Calculated properties

r2SCAN meta-GGA gives La2Rh2CuGe3 [Amm2, no. 38] a principal component of the electric field gradient at the copper site of 7.64 ×10²¹ V/m², an EFG asymmetry parameter η at the Cu site of 0.25, an abs(C_Q) for Cu of 40.6 MHz and a highest Cu NQR frequency of 20.5 MHz.

r2SCAN meta-GGA gives AgAu2Zn5 [I4/mmm, no. 139] a principal component of the electric field gradient at the silver site of -3.38 ×10²¹ V/m² and an EFG asymmetry parameter η at the Ag site of 0.00.

r2SCAN meta-GGA gives Ni6Ga2N [P4/mmm] a principal component of the electric field gradient at the gallium site of 0.85 ×10²¹ V/m², an EFG asymmetry parameter η at the Ga site of 0.00, an abs(C_Q) for Ga of 3.53 MHz, a highest Ga NQR frequency of 1.77 MHz, a principal component of the electric field gradient at the nitrogen site of 1.68 ×10²¹ V/m² and an EFG asymmetry parameter η at the N site of 0.00.

r2SCAN+rVV10 predicts that RbTl2LaCl6 [R3] has a principal component of the electric field gradient at the rubidium site of 3.67 ×10²¹ V/m², an EFG asymmetry parameter η at the Rb site of 0.00, an abs(C_Q) for Rb of 11.8 MHz, a highest Rb NQR frequency of 5.92 MHz, a principal component of the electric field gradient at the lanthanum site of 2.51 ×10²¹ V/m² and an EFG asymmetry parameter η at the La site of 0.00.

r2SCAN meta-GGA gives NaBS4O14 [P2_1/c, no. 14] a principal component of the electric field gradient at the sodium site of 0.53 ×10²¹ V/m², an EFG asymmetry parameter η at the Na site of 0.96, an abs(C_Q) for Na of 1.34 MHz, a highest Na NQR frequency of 0.768 MHz, a principal component of the electric field gradient at the boron site of -0.33 ×10²¹ V/m² and an EFG asymmetry parameter η at the B site of 0.71.

r2SCAN+rVV10 gives C20H28N6O6S2 [P-1] a principal component of the electric field gradient at the sulfur site of -1.40 ×10²¹ V/m², an EFG asymmetry parameter η at the S site of 0.20, an abs(C_Q) for S of 2.35 MHz and a highest S NQR frequency of 1.18 MHz.

r2SCAN meta-GGA predicts that Ta3Fe [Pm-3n] has a principal component of the electric field gradient at the tantalum site of 30.5 ×10²¹ V/m², an EFG asymmetry parameter η at the Ta site of 0.02, an abs(C_Q) for Ta of 2335 MHz, a highest Ta NQR frequency of 500 MHz and a principal component of the electric field gradient at the iron site of 0.00 ×10²¹ V/m².

r2SCAN meta-GGA predicts that ScMgZnAl [Pmmm, no. 47] has a principal component of the electric field gradient at the scandium site of -1.96 ×10²¹ V/m², an EFG asymmetry parameter η at the Sc site of 0.13, an abs(C_Q) for Sc of 10.4 MHz, a highest Sc NQR frequency of 2.23 MHz, a principal component of the electric field gradient at the magnesium site of 1.32 ×10²¹ V/m² and an EFG asymmetry parameter η at the Mg site of 0.13.

r2SCAN meta-GGA predicts that orthorhombic Sr2Ge [Pnma, no. 62] has a principal component of the electric field gradient at the germanium site of 0.84 ×10²¹ V/m², an EFG asymmetry parameter η at the Ge site of 0.38, an abs(C_Q) for Ge of 3.99 MHz and a highest Ge NQR frequency of 0.658 MHz.

r2SCAN+rVV10 gives Fr2CuCl5 [I4mm, no. 107] a principal component of the electric field gradient at the francium site of 20.7 ×10²¹ V/m², an EFG asymmetry parameter η at the Fr site of 0.28, a principal component of the electric field gradient at the copper site of -17.6 ×10²¹ V/m², an EFG asymmetry parameter η at the Cu site of 0.00, an abs(C_Q) for Cu of 93.7 MHz and a highest Cu NQR frequency of 46.9 MHz.

r2SCAN meta-GGA predicts that Zr3PN [Cmcm] has a principal component of the electric field gradient at the phosphorus site of -2.00 ×10²¹ V/m², an EFG asymmetry parameter η at the P site of 0.24, a principal component of the electric field gradient at the nitrogen site of -1.73 ×10²¹ V/m², an EFG asymmetry parameter η at the N site of 0.79, an abs(C_Q) for N of 0.857 MHz and a highest N NQR frequency of 0.813 MHz.

r2SCAN meta-GGA predicts that Ca2Mn2Zn15 [R-3m, no. 166] has a principal component of the electric field gradient at the calcium site of 0.12 ×10²¹ V/m², an EFG asymmetry parameter η at the Ca site of 0.18, an abs(C_Q) for Ca of 0.120 MHz, a highest Ca NQR frequency of 0.026 MHz, a principal component of the electric field gradient at the manganese site of 2.01 ×10²¹ V/m² and an EFG asymmetry parameter η at the Mn site of 0.18.

r2SCAN meta-GGA gives La2RuIrB2N2 [P-4m2] a principal component of the electric field gradient at the nitrogen site of -0.56 ×10²¹ V/m², an EFG asymmetry parameter η at the N site of 0.10, an abs(C_Q) for N of 0.278 MHz and a highest N NQR frequency of 0.215 MHz.

r2SCAN meta-GGA predicts that La2RuIrGe4 [Amm2, no. 38] has a principal component of the electric field gradient at the ruthenium site of -1.05 ×10²¹ V/m², an EFG asymmetry parameter η at the Ru site of 0.41, an abs(C_Q) for Ru of 11.7 MHz and a highest Ru NQR frequency of 3.40 MHz.

r2SCAN meta-GGA predicts that HfZrTiNi3PdAs4 [Pm, no. 6] has a principal component of the electric field gradient at the hafnium site of -9.01 ×10²¹ V/m², an EFG asymmetry parameter η at the Hf site of 0.25, an abs(C_Q) for Hf of 734 MHz, a highest Hf NQR frequency of 156 MHz, a principal component of the electric field gradient at the zirconium site of 5.32 ×10²¹ V/m² and an EFG asymmetry parameter η at the Zr site of 0.97.

r2SCAN+U gives LiScVCl6 [P-31c, no. 163] a principal component of the electric field gradient at the lithium site of -0.019 ×10²¹ V/m², an EFG asymmetry parameter η at the Li site of 0.00, an abs(C_Q) for Li of 0.018 MHz, a highest Li NQR frequency of 0.009 MHz, a principal component of the electric field gradient at the scandium site of 0.124 ×10²¹ V/m² and an EFG asymmetry parameter η at the Sc site of 0.00.